Calculated properties

When a free-standing (-111) slab of monoclinic (P21/c) ZrO2 with 6 cation layers (with 2 H2O taken up on each face, doped with 2 N for O and 1 O vacancy per 44 Å² cell, dopants in the middle layers) is calculated with r2SCAN+rVV10 (remark: not checked against measurements), the solution energy (taking up NH3 and giving off H2O) is 3.246 eV per N.